Calculated properties

MgO<sub>12</sub>Ta<sub>4</sub>Zn (No. 65) / RPBE / hydrogen adsorption energy calculated with the RPBE functional: 0.67 eV
Al<sub>3</sub>LiNaSbTe<sub>4</sub> (No. 1) / r2SCAN+rVV10 / volume: 31.1 A^3/atom
ZrO2 (Pca21) / r2SCAN / E<sub>form</sub>: -3.73 eV atom⁻¹; vs experiment: ZrO2 (phase not stated): formation enthalpy -1080 kJ/mol (298 K)
AlCo<sub>4</sub>LaNO<sub>3</sub> (No. 99) / r2SCAN / E<sub>form</sub>: -1.46 eV atom⁻¹
CsCuS<sub>4</sub> (No. 19) / r2SCAN / E<sub>form</sub>: -0.54 eV atom⁻¹
Ba4Ti7TaAs8O4 (Pmmm) / r2SCAN (remark: the magnetic order is undecided) / total magnetic moment per atom: 0.02 Bohr magnetons per atom
NaNi2Si2 (I4/mmm) / r2SCAN / bulk modulus B<sub>0</sub>: 100 GPa
mixed-valence perovskite AuCsI<sub>3</sub>(112) surface / r2SCAN+rVV10 / surface formation energy: 0.20 J m-2
Ge<sub>2</sub>Si(001) surface (No. 74) / r2SCAN / ionisation energy: 4.86 eV
lanthanum borate (LaBO<sub>3</sub>) (No. 15) / r2SCAN / theoretical energy gap: 5.31 eV
Ge<sub>3</sub>RhRu<sub>2</sub>(210) surface (No. 19) / r2SCAN / electron work function: 4.90 eV
BaCs<sub>5</sub>Pd<sub>9</sub>Se<sub>12</sub> (No. 42) / r2SCAN / bulk modulus B<sub>0</sub>: 23 GPa
Th2PaP4 (I-42d), (103) surface / r2SCAN / surface formation energy: 1.29 J m-2
Ca2Fe9Al8 (R-3m) / r2SCAN / E<sub>form</sub>: -0.19 eV atom⁻¹
AlMgSbTe (No. 7), Al-site Zn / r2SCAN+rVV10, against HSE06's band edges / Zn acceptor binding energy measured from the VBM: 0.46 eV / energy separation between the deepest defect level and the nearest band edge: 0.46 eV
IrSn<sub>2</sub>(111) surface (No. 225), slab: large / r2SCAN / E<sub>ad</sub> of H using r²SCAN: -0.36 eV / ΔE_CO* (r2SCAN): -1.54 eV / r2SCAN adsorption energy of H relative to that of CO: 1.18 eV